Simulation summary

1. one additional F atom incorporated in an amorphous Ta4N5 matrix, averaged over structural models, excluding tunneling: r2SCAN + harmonic transition-state theory (remark: not checked against measurements; a most stable site has a host atom moved to another place, and a lower one may have been missed; an unconverged hop may be higher; for H in metallic glasses such barriers are mostly above the measured ones; a learned potential made the glass; may be off by several orders of magnitude) log₁₀ D (D in m²/s) at 25 °C -59.1, log₁₀ D (D in m²/s) at 100 °C -48.6, log₁₀ D (D in m²/s) at 400 °C -29.9